HfO2 (space group P4_2/nmc, No. 137), P at the O position, growth conditions chosen to minimise the dopant's formation energy, chemical potentials of -0.16 eV (P) and -4.28 eV (O) referenced to the elements by r2SCAN with HSE06 band edges (remark: not checked against measurements) → defect formation energy ΔH_D,q (q = +5, E_F = E_V) -13.54 eV, defect formation energy ΔH_D,q (q = +2, E_F = E_V) -2.39 eV, defect formation energy ΔH_D,q (q = +1, E_F = E_V) 0.35 eV, defect formation energy ΔH_D,q (q = 0, E_F = E_V) 4.65 eV, defect formation energy ΔH_D,q (q = -1, E_F = E_V) 7.47 eV
zinc-blende CdS (space group F-43m), Zr on Cd's site, in the growth that favours it most, with chemical potentials relative to the elements of -2.26 eV for Zr and 0 eV for Cd by r2SCAN with HSE06 band edges (remark: not checked against measurements) → defect formation energy ΔH_D,q (q = +2, E_F = E_V) -2.11 eV, formation energy with the Fermi level at midgap 0.00 eV
YAG (Y3Al5O12) (space group Ia-3d), interstitial As, in the growth that favours it most, with chemical potentials relative to the elements of 0 eV for As by r2SCAN with HSE06 band edges (remark: a lower state may be missing; not converged with the cell's size; not checked against measurements) → defect formation energy ΔH_D,q (q = 0, E_F = E_V) 9.43 eV
tetragonal TiBaO3, P at the Ti position, growth conditions chosen to minimise the dopant's formation energy, chemical potentials of -0.32 eV (P) and -2.32 eV (Ti) referenced to the elements by r2SCAN with HSE06 band edges + a hydrogenic model with r2SCAN's band mass (remark: the perfect host is probably unstable at 0 K; not checked against measurements) → defect formation energy ΔH_D,q (q = 0, E_F = E_V) 2.48 eV
alpha-quartz GeO2 (space group P3121), P on O's site, with chemical potentials relative to the elements of 0 eV for P and 0 eV for O by r2SCAN with HSE06 band edges (remark: an unsure finite-size correction; not checked against measurements) → defect formation energy ΔH_D,q (q = +5, E_F = E_V) -5.91 eV, defect formation energy ΔH_D,q (q = +4, E_F = E_V) -4.82 eV, defect formation energy ΔH_D,q (q = +3, E_F = E_V) -3.29 eV
Cu2O (space group Pn-3m, No. 224), Ge at the Cu position, growth conditions chosen to minimise the dopant's formation energy, chemical potentials of -2.31 eV (Ge) and 0 eV (Cu) referenced to the elements by r2SCAN with HSE06 band edges (remark: not checked against measurements) → defect formation energy ΔH_D,q (q = +1, E_F = E_V) 2.12 eV, defect formation energy ΔH_D,q (q = 0, E_F = E_V) 3.58 eV, defect formation energy ΔH_D,q (q = -1, E_F = E_V) 4.82 eV, formation energy with the Fermi level at midgap 3.14 eV
InSb, interstitial F atom, growth conditions chosen to minimise the dopant's formation energy, F chemical potential -3.65 eV referenced to the element by r2SCAN+rVV10 with HSE06 band edges + a hydrogenic model with r2SCAN's band mass (remark: an unsure finite-size correction; a lower state may be missing; not checked against measurements) → defect formation energy ΔH_D,q (q = 0, E_F = E_V) 1.18 eV
WO3 (space group P2_1/c, No. 14), interstitial N atom, growth conditions chosen to minimise the dopant's formation energy, N chemical potential -1.03 eV referenced to the element by r2SCAN with HSE06 band edges (remark: a lower state may be missing; not checked against measurements) → defect formation energy ΔH_D,q (q = +3, E_F = E_V) -2.12 eV, defect formation energy ΔH_D,q (q = +2, E_F = E_V) 0.44 eV, defect formation energy ΔH_D,q (q = +1, E_F = E_V) 2.11 eV, defect formation energy ΔH_D,q (q = 0, E_F = E_V) 4.55 eV, defect formation energy ΔH_D,q (q = -1, E_F = E_V) 7.73 eV, formation energy with the Fermi level at midgap 2.53 eV
diamond cubic Si (space group Fd-3m), Er on Si's site, in the growth that favours it most, with chemical potentials relative to the elements of -1.83 eV for Er and 0 eV for Si by r2SCAN with HSE06 band edges (remark: not converged with the cell's size; the guest's 4f shell is frozen; not checked against measurements) → defect formation energy ΔH_D,q (q = +1, E_F = E_V) 3.85 eV, defect formation energy ΔH_D,q (q = 0, E_F = E_V) 4.29 eV, defect formation energy ΔH_D,q (q = -1, E_F = E_V) 4.96 eV, formation energy with the Fermi level at midgap 4.29 eV
InAs, interstitial Mo atom, growth conditions chosen to minimise the dopant's formation energy, Mo chemical potential -0.04 eV referenced to the element by r2SCAN+rVV10 with HSE06 band edges (remark: a lower state may be missing; the defect may not keep this charge in a larger cell; an unsure finite-size correction; not checked against measurements) → defect formation energy ΔH_D,q (q = +4, E_F = E_V) 3.21 eV
hexagonal BN, interstitial As atom, growth conditions chosen to minimise the dopant's formation energy, As chemical potential 0 eV referenced to the element by r2SCAN+rVV10 with HSE06 band edges (remark: a lower state may be missing; an unsure finite-size correction; not checked against measurements) → defect formation energy ΔH_D,q (q = +3, E_F = E_V) 2.80 eV, defect formation energy ΔH_D,q (q = +2, E_F = E_V) 2.92 eV, defect formation energy ΔH_D,q (q = -3, E_F = E_V) 20.13 eV
4H-SiC (space group P6_3mc, No. 186), Cr at the Si position, Wyckoff 2b site with 4 C neighbours, mean distance 1.89 Å, under the most favourable growth conditions, Δμ_Cr = -0.01 eV and Δμ_Si = -0.59 eV relative to the elemental phases by r2SCAN with HSE06 band edges (remark: not checked against measurements) → defect formation energy ΔH_D,q (q = +2, E_F = E_V) 1.22 eV, defect formation energy ΔH_D,q (q = +1, E_F = E_V) 1.32 eV, defect formation energy ΔH_D,q (q = 0, E_F = E_V) 1.81 eV, defect formation energy ΔH_D,q (q = -1, E_F = E_V) 4.49 eV, defect formation energy ΔH_D,q (q = -2, E_F = E_V) 7.74 eV, formation energy with the Fermi level at midgap 1.81 eV